When the (111) surface of Cu3GaS4 (P2221) is calculated with r²SCAN, the surface energy σ is 0.6 J/m^2.
We ran HSE on Sn3TeSe2 (P21/c) and found that its calculated minimum direct energy gap is 0.94 eV.
When the (10-14) surface of W3N (R-3c) is calculated with r²SCAN, the workfunction is 4.1 eV.
We ran r2SCAN+U on tetragonal LiFe2Ga2RhO8 (No. 96) and found that its net magnetic moment μ is 0.0 Bohr magnetons per atom.
We ran r²SCAN on Y4CN (Imma) and found that its formation enthalpy is -0.8 eV/atom.
We ran HSE on rhombohedral MoB2S4 (No. 166) and found that its calculated electronic band gap is 1.7 eV.
We ran r²SCAN on monoclinic Ba3AlN3 (No. 14) (temperature: 300) and found that its c-axis κ_lat at 300 K from first-principles Boltzmann transport (r²SCAN) is 1.93 W m⁻¹ K⁻¹.
When hexagonal Sc2SeS (No. 194) (spin-orbit: if heavy) is calculated with r²SCAN, the r2SCAN resistivity of a square wire of width 8 nm at 300 K, including any spin-orbit correction is 58.5 μΩ·cm.
When orthorhombic PrFeOS2 (No. 57) is calculated with HSE (remark: 4f levels left out), the calculated minimum direct energy gap is 1.82 eV.
When orthorhombic ZrSn2O6 (No. 60) is calculated with HSE, the calculated minimum direct energy gap is 4.33 eV.
When rhombohedral CdGeTe2 (No. 160) is calculated with r2SCAN+rVV10, the formation enthalpy is -0.1 eV/atom.
We ran rev-vdW-DF2 on trigonal Bi2Sb4Te9 (No. 164) and found that its calculated minimum direct energy gap is 0.06 eV.
When hexagonal BaPbTi2O6 (No. 186) is calculated with r2SCANh, the calculated electronic band gap is 3.5 eV.
When the orthorhombic PbSn3O8 (112) surface (No. 21) is calculated with r2SCAN+rVV10, the surface energy σ is 1.3 J/m^2.
We ran r²SCAN on rhombohedral Gd2Mn2Ni5Cu3 (No. 160) and found that its volumetric mass density is 8.90 g/cm³, its formation energy ΔE_cp relative to the most competing phases is 34 meV per atom, its cohesive energy (E_coh) is 4.36 eV/atom and its D(E_F) is 0.53 per eV per atom.
When hexagonal Cu3Cd2Zn (No. 194) is calculated with r2SCAN, quasi-harmonic to first order, the direction-averaged linear expansion coefficient α_L(300 K) computed with the r2SCAN functional is 18.7 ×10⁻⁶ K⁻¹, the average Grüneisen parameter at 300 K (r2SCAN) is 2.21 and the thermal pressure coefficient αK_T at 300 K calculated with r²SCAN is 6.07 MPa/K.
We ran r²SCAN on CuVO3 (R-3c) and found that its largest local moment is 0.51 μB, its μ_0M_s is 0.00 T and its absolute value of the spin polarization at E_F is 100 %.
We ran r2SCAN+rVV10 on the (110) surface of IrTe2 (Pa-3) and found that its surface energy σ is 0.7 J/m^2.
When BePt2S3 (I-4m2) is calculated with HSE, the net magnetic moment μ is 0.0 Bohr magnetons per atom.
When Sc3AlO6 (R-3) (temperature: 300, mass of: Al, mass: 58.9) is calculated with Boltzmann equation in r2SCAN, with Al's mass set to 58.9, the off-diagonal share of the phonon thermal conductivity at 300 K from r2SCAN Boltzmann transport with one atomic species assigned a different mass is 4.70 %, the four-phonon contribution to the total scattering rate of heat-carrying phonons at 300 K with one element's mass modified (BTE, r2SCAN) is 2.1 %, the κ-weighted median phonon MFP at 300 K with mass substitution on one element (Boltzmann transport, r2SCAN meta-GGA) is 64.7 nm, the a-axis lattice thermal conductivity κ_lat at 300 K with mass substitution on one element (r2SCAN, phonon BTE) is 16.23 W m⁻¹ K⁻¹, the κ_l,b (300 K, BTE, r2SCAN, mass substitution on one element) is 16.23 W m⁻¹ K⁻¹ and the κ_ph ∥ c (300 K, phonon BTE, DFT-r2SCAN, modified mass for one element) is 14.55 W m⁻¹ K⁻¹.
When hexagonal TiVMoB6 (No. 183) is calculated with r²SCAN, the calculated electronic band gap is 0.0 eV.
We ran r2SCAN+rVV10 on orthorhombic AlGe8Sb (No. 31) and found that its formation enthalpy is 0.0 eV/atom.
We ran r²SCAN on the trigonal MgZr2N3 (01-12) surface (No. 164) and found that its surface energy σ is 1.4 J/m^2.
We ran HSE on BiZn4Sb7O16 (P1) and found that its calculated electronic band gap is 3.1 eV.